First-principles data

| Compound | System | Functional | Remark | Result |
|---|---|---|---|---|
| substrate-free Hf0.5Zr0.5O2 film 6 cation layers thick, cut parallel to the (111) plane of the monoclinic P21/c crystal | Hf and Zr in alternate planes, bare, doped with 2 Gd for Hf and 1 O vacancy per 49 Å² cell, dopants in the second cation layer | r2SCAN+rVV10 | not checked against measurements | mean change on doping in the bond vectors of cation layer 1 (counted from the face near the dopants) 0.44 Å; mean change on doping in the bond vectors of cation layer 2 (counted from the face near the dopants) 0.40 Å; mean change on doping in the bond vectors of cation layer 3 (counted from the face near the dopants) 0.18 Å; mean change on doping in the bond vectors of cation layer 4 (counted from the face near the dopants) 0.09 Å; mean change on doping in the bond vectors of cation layer 5 (counted from the face near the dopants) 0.04 Å; mean change on doping in the bond vectors of cation layer 6 (counted from the face near the dopants) 0.02 Å |
| substrate-free Hf0.5Zr0.5O2 film 6 cation layers thick, cut parallel to the (111) plane of the monoclinic P21/c crystal | Hf and Zr in alternate planes, bare, doped with 2 La for Hf and 1 O vacancy per 49 Å² cell, dopants in the middle layers | r2SCAN+rVV10 | not checked against measurements | mean change on doping in the bond vectors of cation layer 1 (counted from the surface, mean of both faces) 0.10 Å; mean change on doping in the bond vectors of cation layer 2 (counted from the surface, mean of both faces) 0.19 Å; mean change on doping in the bond vectors of cation layer 3 (counted from the surface, mean of both faces) 0.46 Å |
| freestanding Hf0.5Zr0.5O2 membrane with (100) faces and 6 cation layers, derived from the polar oIII polymorph (Pca2_1) | polar axis c, Hf and Zr in alternate planes, 1×2 cell, bare, doped with 2 Y for Hf and 1 O vacancy per 51 Å² cell, dopants in the second cation layer at the face with the lower vacuum level before doping | r2SCAN+rVV10 | not checked against measurements; the doped film is only metastable | mean change on doping in the bond vectors of cation layer 1 (counted from the face with the higher vacuum level before doping) 0.01 Å; mean change on doping in the bond vectors of cation layer 2 (counted from the face with the higher vacuum level before doping) 0.01 Å; mean change on doping in the bond vectors of cation layer 3 (counted from the face with the higher vacuum level before doping) 0.03 Å; mean change on doping in the bond vectors of cation layer 4 (counted from the face with the higher vacuum level before doping) 0.11 Å; mean change on doping in the bond vectors of cation layer 5 (counted from the face with the higher vacuum level before doping) 0.34 Å; mean change on doping in the bond vectors of cation layer 6 (counted from the face with the higher vacuum level before doping) 0.43 Å |
| unsupported 6-cation-layer HfO2 (101) slab cleaved from the tetragonal P42/nmc phase | indexed on a 3.6 × 3.6 × 5.2 Å cell, 1×2 cell, bare, doped with 2 Al for Hf and 1 O vacancy per 89 Å² cell, dopants in the second cation layer | r2SCAN+rVV10 | not checked against measurements; the doped film is only metastable | mean change on doping in the bond vectors of cation layer 1 (counted from the face near the dopants) 0.48 Å; mean change on doping in the bond vectors of cation layer 2 (counted from the face near the dopants) 0.33 Å; mean change on doping in the bond vectors of cation layer 3 (counted from the face near the dopants) 0.17 Å; mean change on doping in the bond vectors of cation layer 4 (counted from the face near the dopants) 0.06 Å; mean change on doping in the bond vectors of cation layer 5 (counted from the face near the dopants) 0.03 Å; mean change on doping in the bond vectors of cation layer 6 (counted from the face near the dopants) 0.02 Å |
| a free-standing (001) film of 6 cation layers cut from polar orthorhombic (Pca21) HfO2 | polar axis c, 1×2 cell, with 2 × (OH⁻ added on the positive face and H⁺ added on the negative face), doped with 2 La for Hf and 1 O vacancy per 52 Å² cell, dopants in the middle layers | r2SCAN+rVV10 | not checked against measurements; the doped film is only metastable | mean change on doping in the bond vectors of cation layer 1 (counted from the polarization's positive face) 0.04 Å; mean change on doping in the bond vectors of cation layer 2 (counted from the polarization's positive face) 0.06 Å; mean change on doping in the bond vectors of cation layer 3 (counted from the polarization's positive face) 0.21 Å; mean change on doping in the bond vectors of cation layer 4 (counted from the polarization's positive face) 0.45 Å; mean change on doping in the bond vectors of cation layer 5 (counted from the polarization's positive face) 0.54 Å; mean change on doping in the bond vectors of cation layer 6 (counted from the polarization's positive face) 0.50 Å |
| freestanding HfO2 membrane with (001) faces and 6 cation layers, derived from the polar oIII polymorph (Pca2_1) | polar axis c, 1×2 cell, with 2 × (OH⁻ added on the positive face and H⁺ added on the negative face), doped with 2 Sc for Hf and 1 O vacancy per 52 Å² cell, dopants in the middle layers | r2SCAN+rVV10 | not checked against measurements | mean change on doping in the bond vectors of cation layer 1 (counted from the polarization's positive face) 0.02 Å; mean change on doping in the bond vectors of cation layer 2 (counted from the polarization's positive face) 0.04 Å; mean change on doping in the bond vectors of cation layer 3 (counted from the polarization's positive face) 0.16 Å; mean change on doping in the bond vectors of cation layer 4 (counted from the polarization's positive face) 0.30 Å; mean change on doping in the bond vectors of cation layer 5 (counted from the polarization's positive face) 0.51 Å; mean change on doping in the bond vectors of cation layer 6 (counted from the polarization's positive face) 0.48 Å |
| a free-standing (101) film of 6 cation layers cut from tetragonal (P42/nmc) ZrO2 | indexed on a 3.6 × 3.6 × 5.2 Å cell, bare, doped with 2 Nd for Zr and 1 O vacancy per 45 Å² cell, dopants in the middle layers | r2SCAN+rVV10 | not checked against measurements; the doped film is only metastable | mean change on doping in the bond vectors of cation layer 1 (counted from the surface, mean of both faces) 0.21 Å; mean change on doping in the bond vectors of cation layer 2 (counted from the surface, mean of both faces) 0.30 Å; mean change on doping in the bond vectors of cation layer 3 (counted from the surface, mean of both faces) 0.25 Å |
| unsupported 6-cation-layer HfO2 (101) slab cleaved from the tetragonal P42/nmc phase | indexed on a 3.6 × 3.6 × 5.2 Å cell, with 2 H2O taken up on each face, doped with 2 Y for Hf and 1 O vacancy per 45 Å² cell, dopants in the middle layers | r2SCAN+rVV10 | not checked against measurements; the doped film is only metastable; sensitive to the arrangement of H | mean change on doping in the bond vectors of cation layer 1 (counted from the face with the higher vacuum level before doping) 0.05 Å; mean change on doping in the bond vectors of cation layer 2 (counted from the face with the higher vacuum level before doping) 0.10 Å; mean change on doping in the bond vectors of cation layer 3 (counted from the face with the higher vacuum level before doping) 0.22 Å; mean change on doping in the bond vectors of cation layer 4 (counted from the face with the higher vacuum level before doping) 0.49 Å; mean change on doping in the bond vectors of cation layer 5 (counted from the face with the higher vacuum level before doping) 0.42 Å; mean change on doping in the bond vectors of cation layer 6 (counted from the face with the higher vacuum level before doping) 0.17 Å |
| a free-standing (111) film of 6 cation layers cut from monoclinic (P21/c) ZrO2 | bare, doped with 2 Y for Zr and 1 O vacancy per 49 Å² cell, dopants in the middle layers | r2SCAN+rVV10 | not checked against measurements | mean change on doping in the bond vectors of cation layer 1 (counted from the surface, mean of both faces) 0.05 Å; mean change on doping in the bond vectors of cation layer 2 (counted from the surface, mean of both faces) 0.10 Å; mean change on doping in the bond vectors of cation layer 3 (counted from the surface, mean of both faces) 0.29 Å |
| a free-standing (110) film of 6 cation layers cut from rutile (P42/mnm) GeO2 | 2×1 cell, bare, doped with 1 Hf for Ge per 36 Å² cell, dopants in the middle layers | r2SCAN+rVV10 | not checked against measurements | mean change on doping in the bond vectors of cation layer 1 (counted from the surface, mean of both faces) 0.01 Å; mean change on doping in the bond vectors of cation layer 2 (counted from the surface, mean of both faces) 0.01 Å; mean change on doping in the bond vectors of cation layer 3 (counted from the surface, mean of both faces) 0.06 Å |
| freestanding ZrO2 membrane with (100) faces and 6 cation layers, derived from the polar oIII polymorph (Pca2_1) | polar axis c, 1×2 cell, bare, doped with 2 Gd for Zr and 1 O vacancy per 51 Å² cell, dopants in the middle layers | r2SCAN+rVV10 | not checked against measurements; the doped film is only metastable | mean change on doping in the bond vectors of cation layer 1 (counted from the surface, mean of both faces) 0.18 Å; mean change on doping in the bond vectors of cation layer 2 (counted from the surface, mean of both faces) 0.23 Å; mean change on doping in the bond vectors of cation layer 3 (counted from the surface, mean of both faces) 0.25 Å |